{"compound": "monoclinic (P21/c) Hf0.5Zr0.5O2 with Pb on 3.12% of the cation sites and compensating vacancies on 1.56% of the O sites", "system": "stress-free, one quasi-random Zr16Hf15PbO63 cell", "method": "HSE06", "tr(ε^S)/3 (static, relative)": 18.7, "ε_min^S (static, smallest principal value)": 16.0, "intermediate principal component of the static permittivity tensor (clamped)": 19.6, "largest principal static relative permittivity ε^S": 20.6}
{"compound": "tetragonal (P42/nmc) ZrO2 co-doped with 9.38 at.% Sc and 9.38 at.% V (cation basis)", "system": "σ = 0, single SQS configuration, Zr26Sc3V3O64", "method": "HSE06", "remark": "the same calculation in r2SCAN+rVV10 missed its lab check; the tetragonal cell is distorted, and is tetragonal only on average; the cell is held, and may deform if free", "tr(ε^S)/3 (static, relative)": 40.6, "ε_min^S (static, smallest principal value)": 22.1, "intermediate principal component of the static permittivity tensor (clamped)": 44.4, "largest principal static relative permittivity ε^S": 55.4}
{"compound": "polar o-HfO2 with 3.12% of the cations replaced by Ca and 1.56% of the O sites left vacant as compensation", "system": "film orientation (001), 0% biaxial strain, Hf31CaO63 simulation cell, one quasi-random structure", "method": "PBEsol", "remark": "not checked against measurements", "tr(ε^S)/3 (static, relative)": 22.2, "clamped out-of-plane dielectric constant of the film (static)": 22.7, "mean optical dielectric constant": 5.07, "static k value along the long a-axis at fixed strain": 19.9, "clamped static relative permittivity along b": 23.9, "κ along the polar axis c (static, fixed strain)": 22.7}
{"compound": "tetragonal (P42/nmc) Hf0.5Zr0.5O2 with C on 3.12% of the cation sites", "system": "stress-free, one quasi-random Zr16Hf15CO64 cell", "method": "HSE06", "remark": "the same calculation in r2SCAN+rVV10 missed its lab check; the tetragonal cell is distorted, and is tetragonal only on average", "tr(ε^S)/3 (static, relative)": 31.1, "ε_min^S (static, smallest principal value)": 19.7, "intermediate principal component of the static permittivity tensor (clamped)": 33.8, "largest principal static relative permittivity ε^S": 39.7}
{"compound": "Al,Si-codoped polar orthorhombic (Pca2_1) ZrO2 with Al on 6.25% and Si on 3.12% of the cation sites and compensating vacancies on 1.56% of the O sites", "system": "σ = 0, single SQS configuration, Zr29Al2SiO63", "method": "HSE06", "remark": "the polar phase is strongly distorted", "tr(ε^S)/3 (static, relative)": 29.3, "static k value along the long a-axis at fixed strain": 20.2, "clamped static relative permittivity along b": 29.8, "κ along the polar axis c (static, fixed strain)": 38.0}
{"compound": "monoclinic (P21/c) HfO2 with Y on 6.25% of the cation sites and compensating vacancies on 1.56% of the O sites", "system": "clamped to the polar phase's (001) plane at 0% biaxial strain, in its own lowest orientation, one quasi-random Hf30Y2O63 cell", "method": "r²SCAN+rVV10", "remark": "not checked against measurements", "tr(ε^S)/3 (static, relative)": 17.1, "static relative permittivity perpendicular to the film plane, strain held fixed, long axis along the normal and twofold axis lying in the plane": 14.7, "mean optical dielectric constant": 4.54, "ε_min^S (static, smallest principal value)": 14.3, "intermediate principal component of the static permittivity tensor (clamped)": 18.3, "largest principal static relative permittivity ε^S": 18.8}
{"compound": "monoclinic (P21/c) ZrO2 with Al on 6.25% of the cation sites and compensating vacancies on 1.56% of the O sites", "system": "clamped to the polar phase's (111) plane at +2% biaxial strain, in its own lowest orientation, one quasi-random Zr30Al2O63 cell", "method": "r²SCAN+rVV10", "remark": "not checked against measurements", "tr(ε^S)/3 (static, relative)": 22.7, "clamped out-of-plane static dielectric constant, long axis tilted ~55° and 2-fold axis ~55° from the film normal, the normal lying within the obtuse angle": 21.0, "mean optical dielectric constant": 4.92, "ε_min^S (static, smallest principal value)": 18.5, "intermediate principal component of the static permittivity tensor (clamped)": 22.1, "largest principal static relative permittivity ε^S": 27.5}
{"compound": "tetragonal (P42/nmc) ZrO2 with La on 12.5% of the cation sites and compensating vacancies on 3.12% of the O sites", "system": "clamped to the polar phase's (001) plane at 0% biaxial strain, in its own lowest orientation, one quasi-random Zr28La4O62 cell", "method": "r²SCAN+rVV10", "remark": "this method missed its lab check; the tetragonal cell is distorted, and is tetragonal only on average; functionals disagree widely", "tr(ε^S)/3 (static, relative)": 100.4, "out-of-plane static dielectric constant (constant strain, c axis in plane)": 81.9, "ε_min^S (static, smallest principal value)": 23.7, "intermediate principal component of the static permittivity tensor (clamped)": 59.0, "largest principal static relative permittivity ε^S": 218.5}
{"compound": "P21/c-phase Hf0.5Zr0.5O2 doped with silicon (6.25% of cations) and containing uncompensated oxygen vacancies (3.12% of oxygen sites)", "system": "σ = 0, single SQS configuration, Hf15Zr15Si2O62", "method": "HSE06", "remark": "not checked against measurements", "tr(ε^S)/3 (static, relative)": 19.0, "mean optical dielectric constant": 4.61, "ε_min^S (static, smallest principal value)": 16.1, "intermediate principal component of the static permittivity tensor (clamped)": 19.5, "largest principal static relative permittivity ε^S": 21.3}
{"compound": "monoclinic (P21/c) ZrO2 with Mg on 3.12% of the cation sites and compensating vacancies on 1.56% of the O sites", "system": "stress-free, one quasi-random Zr31MgO63 cell", "method": "LDA", "tr(ε^S)/3 (static, relative)": 19.0, "ε_min^S (static, smallest principal value)": 15.9, "intermediate principal component of the static permittivity tensor (clamped)": 19.8, "largest principal static relative permittivity ε^S": 21.2}
{"compound": "perovskite SrTiO3", "system": "(110) film clamped to the lattice of SrMoO3, space group Cc, pseudocubic axes a ≤ b, single domain at 0 K and fixed strain", "method": "LDA", "remark": "the same calculation in r2SCAN+rVV10 missed its lab check; the cell is polar, so this may be a frozen ferroelectric's response; omits the quantum motion that keeps real SrTiO3 non-polar", "Tr(ε_static)/3": 298, "static out-of-plane permittivity": 261, "static dielectric tensor component εaa": 388, "εb(0)": 367, "εc(0)": 138}
{"compound": "La,Ce-codoped polar orthorhombic (Pca2_1) ZrO2 with La on 12.5% and Ce on 6.25% of the cation sites and compensating vacancies on 3.12% of the O sites", "system": "σ = 0, single SQS configuration, Zr26La4Ce2O62", "method": "LDA", "remark": "the polar phase is strongly distorted", "tr(ε^S)/3 (static, relative)": 30.7, "static k value along the long a-axis at fixed strain": 25.0, "clamped static relative permittivity along b": 29.4, "κ along the polar axis c (static, fixed strain)": 37.7}
{"compound": "polar o-Hf0.5Zr0.5O2 with 3.12% of the cations replaced by Ca and 1.56% of the O sites left vacant as compensation", "system": "film orientation (001), +2% biaxial strain, Zr16Hf15CaO63 simulation cell, one quasi-random structure", "method": "PBEsol", "remark": "not checked against measurements", "tr(ε^S)/3 (static, relative)": 26.9, "clamped out-of-plane dielectric constant of the film (static)": 27.6, "mean optical dielectric constant": 5.25, "static k value along the long a-axis at fixed strain": 22.7, "clamped static relative permittivity along b": 30.3, "κ along the polar axis c (static, fixed strain)": 27.6}
{"compound": "tetragonal (P42/nmc) ZrO2 with Ga on 6.25% of the cation sites and V on 6.25% of the cation sites", "system": "stress-free, one quasi-random Zr28Ga2V2O64 cell", "method": "r2SCAN", "remark": "the same calculation in r2SCAN+rVV10 missed its lab check; the tetragonal cell is distorted, and is tetragonal only on average", "tr(ε^S)/3 (static, relative)": 34.1, "ε_min^S (static, smallest principal value)": 20.1, "intermediate principal component of the static permittivity tensor (clamped)": 38.4, "largest principal static relative permittivity ε^S": 43.9}
{"compound": "rutile-phase TiO2", "system": "(001) film clamped to the lattice of MoO2, space group I-4, the ideal rutile cell's axes a ≤ b, single domain at 0 K and fixed strain", "method": "LDA", "remark": "the same calculation in r2SCAN+rVV10 missed its lab check; undoped rutile TiO2 comes out much too soft", "Tr(ε_static)/3": 63.5, "static out-of-plane permittivity": 94.3, "static dielectric tensor component εaa": 48.0, "εb(0)": 48.0, "εc(0)": 94.3}
{"compound": "anatase TiO2:La (4 La replacing Ti, 2 O vacancies, 8-formula-unit cell)", "system": "lowest-energy configuration in the search, zero-stress geometry, symmetry P21/c, a ≤ b along the parent anatase axes, single-domain crystal at constant strain, 0 K", "method": "r²SCAN+rVV10 with PBEsol's Born charges and ε∞", "remark": "this method missed its lab check; the anatase cell is probably only metastable; the anatase cell is partly reconstructed", "Tr(ε_static)/3": 13.5, "static dielectric tensor component εaa": 12.6, "εb(0)": 15.2, "εc(0)": 12.8}
{"compound": "TiO2 (anatase, 8 f.u. cell, 1 Zr in place of Ti)", "system": "stress-free, space group P-42m, the ideal anatase cell's axes a ≤ b, single domain at 0 K and fixed strain", "method": "r²SCAN+rVV10 with PBEsol's Born charges and ε∞", "remark": "this method missed its lab check", "Tr(ε_static)/3": 61.3, "static dielectric tensor component εaa": 79.0, "εb(0)": 79.0, "εc(0)": 25.8}
{"compound": "tetragonal (P42/nmc) ZrO2 with C on 3.12% of the cation sites", "system": "stress-free, one quasi-random Zr31CO64 cell", "method": "r²SCAN+rVV10", "remark": "this method missed its lab check; the cell is held, and may deform if free", "tr(ε^S)/3 (static, relative)": 45.3, "ε_min^S (static, smallest principal value)": 20.6, "intermediate principal component of the static permittivity tensor (clamped)": 49.1, "largest principal static relative permittivity ε^S": 66.3}
{"compound": "vacancy-compensated Gd-doped ZrO2 (monoclinic, P21/c) with 6.25% Gd on cation sites and 1.56% vacancies on O sites", "system": "in-plane cell vectors of the polar phase's (001) plane scaled by -2% biaxial strain, own orientation of lowest energy, one special quasi-random Zr30Gd2O63 cell", "method": "r²SCAN+rVV10", "remark": "not checked against measurements", "tr(ε^S)/3 (static, relative)": 18.6, "static relative permittivity perpendicular to the film plane, strain held fixed, long axis along the normal and twofold axis lying in the plane": 16.1, "mean optical dielectric constant": 4.83, "ε_min^S (static, smallest principal value)": 15.9, "intermediate principal component of the static permittivity tensor (clamped)": 19.3, "largest principal static relative permittivity ε^S": 20.4}
{"compound": "t-phase (P42/nmc) Hf0.5Zr0.5O2 with La and Ce dopants on 12.5% and 6.25% of the cation sites and compensating vacancies on 3.12% of the O sublattice", "system": "σ = 0, single SQS configuration, Hf13Zr13La4Ce2O62", "method": "HSE06", "remark": "the same calculation in r2SCAN+rVV10 missed its lab check; the tetragonal cell is distorted, and is tetragonal only on average", "tr(ε^S)/3 (static, relative)": 30.4, "ε_min^S (static, smallest principal value)": 24.9, "intermediate principal component of the static permittivity tensor (clamped)": 32.6, "largest principal static relative permittivity ε^S": 33.7}
{"compound": "BaSnO3 in its perovskite form", "system": "(001) film at +2% biaxial strain, space group Fmmm, pseudocubic axes a ≤ b, single domain at 0 K and fixed strain", "method": "LDA", "remark": "not checked against measurements; its symmetry isn't settled", "Tr(ε_static)/3": 22.0, "static out-of-plane permittivity": 18.6, "static dielectric tensor component εaa": 23.2, "εb(0)": 24.3, "εc(0)": 18.6}
{"compound": "La/Ta co-substituted Hf0.5Zr0.5O2 (monoclinic, P21/c) with cation fractions of 6.25% and 6.25%, respectively", "system": "σ = 0, single SQS configuration, Hf14Zr14La2Ta2O64", "method": "LDA", "tr(ε^S)/3 (static, relative)": 19.8, "ε_min^S (static, smallest principal value)": 16.0, "intermediate principal component of the static permittivity tensor (clamped)": 20.7, "largest principal static relative permittivity ε^S": 22.7}
{"compound": "vacancy-compensated Ca-doped HfO2 (monoclinic, P21/c) with 6.25% Ca on cation sites and 3.12% vacancies on O sites", "system": "σ = 0, single SQS configuration, Hf30Ca2O62", "method": "PBEsol", "tr(ε^S)/3 (static, relative)": 17.8, "ε_min^S (static, smallest principal value)": 15.2, "intermediate principal component of the static permittivity tensor (clamped)": 18.5, "largest principal static relative permittivity ε^S": 19.8}
{"compound": "polar orthorhombic (Pca21) ZrO2 with Y on 6.25% of the cation sites, compensating vacancies on 1.56% of the O sites and uncompensated vacancies on 1.56% of the O sites", "system": "stress-free, one quasi-random Zr30Y2O62 cell", "method": "r2SCAN", "remark": "not checked against measurements", "tr(ε^S)/3 (static, relative)": 26.6, "mean optical dielectric constant": 5.15, "static k value along the long a-axis at fixed strain": 21.8, "clamped static relative permittivity along b": 27.7, "κ along the polar axis c (static, fixed strain)": 30.3}
{"compound": "polar orthorhombic (Pca21) ZrO2 with Ge on 3.12% of the cation sites and Ti on 3.12% of the cation sites", "system": "stress-free, one quasi-random Zr30GeTiO64 cell", "method": "r2SCAN", "tr(ε^S)/3 (static, relative)": 28.3, "static k value along the long a-axis at fixed strain": 21.9, "clamped static relative permittivity along b": 31.2, "κ along the polar axis c (static, fixed strain)": 31.9}
{"compound": "t-HfO2:Gd (P42/nmc) with 6.25% Gd on the cation sublattice and 1.56% charge-compensating V_O on the O sublattice", "system": "in-plane cell vectors of the polar phase's (001) plane scaled by +2% biaxial strain, own orientation of lowest energy, one special quasi-random Hf30Gd2O63 cell", "method": "PBEsol", "remark": "the same calculation in r2SCAN+rVV10 missed its lab check; the tetragonal cell is distorted, and is tetragonal only on average", "tr(ε^S)/3 (static, relative)": 27.2, "out-of-plane static dielectric constant (constant strain, c axis in plane)": 27.9, "ε_min^S (static, smallest principal value)": 18.0, "intermediate principal component of the static permittivity tensor (clamped)": 27.6, "largest principal static relative permittivity ε^S": 36.0}
{"compound": "polar o-ZrO2 with 6.25% of the cations replaced by Ga and 1.56% of the O sites left vacant as compensation", "system": "σ = 0, single SQS configuration, Zr30Ga2O63", "method": "r2SCAN", "tr(ε^S)/3 (static, relative)": 29.0, "static k value along the long a-axis at fixed strain": 21.5, "clamped static relative permittivity along b": 29.1, "κ along the polar axis c (static, fixed strain)": 36.5}
{"compound": "monoclinic (P21/c) ZrO2 with Ga on 6.25% of the cation sites and compensating vacancies on 1.56% of the O sites", "system": "clamped to the polar phase's (001) plane at +2% biaxial strain, in its own lowest orientation, one quasi-random Zr30Ga2O63 cell", "method": "r2SCAN", "remark": "not checked against measurements", "tr(ε^S)/3 (static, relative)": 19.8, "static permittivity normal to the film at fixed strain, with its long axis in the film's plane and its twofold axis in the film's plane": 22.1, "mean optical dielectric constant": 4.76, "ε_min^S (static, smallest principal value)": 16.8, "intermediate principal component of the static permittivity tensor (clamped)": 20.1, "largest principal static relative permittivity ε^S": 22.4}
{"compound": "t-Hf0.5Zr0.5O2:Ba (P42/nmc) with 6.25% Ba on the cation sublattice and 3.12% charge-compensating V_O on the O sublattice", "system": "in-plane cell vectors of the polar phase's (111) plane scaled by +2% biaxial strain, own orientation of lowest energy, one special quasi-random Hf15Zr15Ba2O62 cell", "method": "LDA", "remark": "the same calculation in r2SCAN+rVV10 missed its lab check; the tetragonal cell is distorted, and is tetragonal only on average", "tr(ε^S)/3 (static, relative)": 33.2, "strain-clamped static relative permittivity normal to the film, c axis at about 55° to the normal": 26.9, "ε_min^S (static, smallest principal value)": 25.9, "intermediate principal component of the static permittivity tensor (clamped)": 28.6, "largest principal static relative permittivity ε^S": 45.2}
{"compound": "monoclinic (P21/c) Hf0.5Zr0.5O2 with Yb on 6.25% of the cation sites and compensating vacancies on 1.56% of the O sites", "system": "stress-free, one quasi-random Hf15Zr15Yb2O63 cell", "method": "r²SCAN+rVV10", "tr(ε^S)/3 (static, relative)": 18.2, "ε_min^S (static, smallest principal value)": 15.2, "intermediate principal component of the static permittivity tensor (clamped)": 19.1, "largest principal static relative permittivity ε^S": 20.3}
{"compound": "HfO2 in the monoclinic P21/c structure, cation sublattice 6.25% occupied by W and 3.12% vacant to compensate the dopant charge", "system": "σ = 0, single SQS configuration, Hf29W2O64", "method": "PBEsol", "tr(ε^S)/3 (static, relative)": 19.1, "ε_min^S (static, smallest principal value)": 16.3, "intermediate principal component of the static permittivity tensor (clamped)": 19.9, "largest principal static relative permittivity ε^S": 21.0}
{"compound": "B1 MgO", "system": "(001) film clamped to the lattice of VN, space group I4/mmm, pseudocubic axes a ≤ b, single domain at 0 K and fixed strain", "method": "r²SCAN+rVV10 with PBEsol's Born charges and ε∞", "remark": "not checked against measurements; r2SCAN+rVV10 misses the rise in permittivity seen in real (Be,Mg)O films", "Tr(ε_static)/3": 9.10, "static out-of-plane permittivity": 12.0, "static dielectric tensor component εaa": 7.66, "εb(0)": 7.66, "εc(0)": 12.0}